Calculated properties

reaction 1/2 Mo3Si(s) + MoOCl4(g) → 2 MoCl2(s) + 1/2 SiO2(s) + 1/2 Mo(s); rev-vdW-DF2 (remark: this method missed its lab check, putting depositions too far uphill); reaction energy without zero-point or thermal corrections -3.54 eV; reaction free energy ΔG(T = 200 °C, pi = 1 bar for each gas) -2.34 eV; reaction free energy ΔG(T = 300 °C, pi = 1 bar for each gas) -2.11 eV; reaction free energy ΔG(T = 400 °C, pi = 1 bar for each gas) -1.88 eV
reaction WCl6(g) + 2 SiCl4(g) + 7 H2(g) → WSi2(s) + 14 HCl(g); r2SCAN+rVV10//rev-vdW-DF2 (remark: this method missed its lab check, putting depositions too far uphill); reaction energy without zero-point or thermal corrections 6.44 eV; reaction free energy ΔG(T = 200 °C, pi = 1 bar for each gas) 3.33 eV; reaction free energy ΔG(T = 300 °C, pi = 1 bar for each gas) 2.67 eV; reaction free energy ΔG(T = 400 °C, pi = 1 bar for each gas) 2.03 eV
reaction MoCp(CO)2(NO)(g) + 3 HCOOH(g) → Mo(s) + HCN(g) + 9 CO(g) + 5 H2(g); rev-vdW-DF2 (remark: this method missed its lab check, putting depositions too far uphill); reaction energy without zero-point or thermal corrections 10.30 eV; reaction free energy ΔG(T = 200 °C, pi = 1 bar for each gas) 1.30 eV; reaction free energy ΔG(T = 300 °C, pi = 1 bar for each gas) -0.26 eV; reaction free energy ΔG(T = 400 °C, pi = 1 bar for each gas) -1.82 eV
reaction RuCp2(g) + 10 (CH3)2NNH2(g) → Ru(s) + 10 CH3NCH2(g) + 10 HCN(g) + 15 H2(g); r2SCAN+rVV10//rev-vdW-DF2 (remark: this method missed its lab check, putting depositions too far uphill); reaction energy without zero-point or thermal corrections 19.89 eV; reaction free energy ΔG(T = 200 °C, pi = 1 bar for each gas) -1.55 eV; reaction free energy ΔG(T = 300 °C, pi = 1 bar for each gas) -5.09 eV; reaction free energy ΔG(T = 400 °C, pi = 1 bar for each gas) -8.67 eV
reaction Al(CH3CH(CH2)CH3)3(g) + 1/2 [NiCl2]2(g) → Ni(s) + Al(CH3CH(CH2)CH3)Cl2(g) + 2 CH3C(CH2)CH3(g) + H2(g); optB88-vdW//rev-vdW-DF2 (remark: this method missed its lab check, putting depositions too far uphill); reaction energy without zero-point or thermal corrections -1.65 eV; reaction free energy ΔG(T = 200 °C, pi = 1 bar for each gas) -3.61 eV; reaction free energy ΔG(T = 300 °C, pi = 1 bar for each gas) -3.95 eV; reaction free energy ΔG(T = 400 °C, pi = 1 bar for each gas) -4.30 eV
reaction Ir(Me-amd)(CO)2(g) → Ir(s) + CH3NC(CH3)NCH2(g) + 2 CO(g) + 1/2 H2(g), Me-amd: N,N'-dimethylacetamidinate; optB88-vdW//rev-vdW-DF2 (remark: this method missed its lab check, putting depositions too far uphill); reaction energy without zero-point or thermal corrections 2.55 eV; reaction free energy ΔG(T = 200 °C, pi = 1 bar for each gas) 0.63 eV; reaction free energy ΔG(T = 300 °C, pi = 1 bar for each gas) 0.29 eV; reaction free energy ΔG(T = 400 °C, pi = 1 bar for each gas) -0.05 eV
reaction Ti(CH3)2Cp2(g) + Si2Cl6(g) + 7 H2(g) → TiSi2(s) + 6 C2H4(g) + 6 HCl(g); optB88-vdW//rev-vdW-DF2 (remark: this method missed its lab check, putting depositions too far uphill); reaction energy without zero-point or thermal corrections 5.84 eV; reaction free energy ΔG(T = 200 °C, pi = 1 bar for each gas) 3.36 eV; reaction free energy ΔG(T = 300 °C, pi = 1 bar for each gas) 2.76 eV; reaction free energy ΔG(T = 400 °C, pi = 1 bar for each gas) 2.18 eV
reaction 2 Ni(CH2CHCH2)Cp(g) + SiCl4(g) + 4 H2(g) → Ni2Si(s) + 2 CpH(g) + 2 CH3CHCH2(g) + 4 HCl(g); rev-vdW-DF2 (remark: this method missed its lab check, putting depositions too far uphill); reaction energy without zero-point or thermal corrections -0.62 eV; reaction free energy ΔG(T = 200 °C, pi = 1 bar for each gas) -1.51 eV; reaction free energy ΔG(T = 300 °C, pi = 1 bar for each gas) -1.76 eV; reaction free energy ΔG(T = 400 °C, pi = 1 bar for each gas) -2.00 eV
reaction Co(iPr-dad)2(g) + 1/3 Si3H8(g) → CoSi(s) + 2 CH3CH(CH3)NCCHNC(CH3)CH3(g) + 10/3 H2(g), iPr-dad: 1,4-diisopropyl-1,4-diazabutadiene; optB88-vdW//rev-vdW-DF2 (remark: this method missed its lab check, putting depositions too far uphill); reaction energy without zero-point or thermal corrections 2.60 eV; reaction free energy ΔG(T = 200 °C, pi = 1 bar for each gas) -0.85 eV; reaction free energy ΔG(T = 300 °C, pi = 1 bar for each gas) -1.45 eV; reaction free energy ΔG(T = 400 °C, pi = 1 bar for each gas) -2.05 eV
reaction Ru(C6H6)(chd)(g) + 6 AlH3(N(CH3)3)(g) → RuAl6(s) + 2 C6H6(g) + 6 N(CH3)3(g) + 10 H2(g), chd: 1,3-cyclohexadiene; optB88-vdW//rev-vdW-DF2 (remark: this method missed its lab check, putting depositions too far uphill); reaction energy without zero-point or thermal corrections -2.16 eV; reaction free energy ΔG(T = 200 °C, pi = 1 bar for each gas) -9.09 eV; reaction free energy ΔG(T = 300 °C, pi = 1 bar for each gas) -10.40 eV; reaction free energy ΔG(T = 400 °C, pi = 1 bar for each gas) -11.73 eV
reaction Zn(C2H5)2(g) + 1/2 [RhCl(CO)2]2(g) → Rh(s) + Zn(C2H5)Cl(g) + 1/2 C2H4(g) + 1/2 C2H6(g) + 2 CO(g); optB88-vdW//rev-vdW-DF2 (remark: this method missed its lab check, putting depositions too far uphill); reaction energy without zero-point or thermal corrections 0.63 eV; reaction free energy ΔG(T = 200 °C, pi = 1 bar for each gas) -1.18 eV; reaction free energy ΔG(T = 300 °C, pi = 1 bar for each gas) -1.52 eV; reaction free energy ΔG(T = 400 °C, pi = 1 bar for each gas) -1.86 eV
the reaction 2 TiSi2(s) + TiF4(g) → 3 TiSi(s) + SiF4(g); rev-vdW-DF2 (remark: this method missed its lab check, putting depositions too far uphill); reaction energy without zero-point or thermal corrections -0.56 eV; reaction free energy ΔG(T = 200 °C, pi = 1 bar for each gas) -0.35 eV; reaction free energy ΔG(T = 300 °C, pi = 1 bar for each gas) -0.31 eV; reaction free energy ΔG(T = 400 °C, pi = 1 bar for each gas) -0.28 eV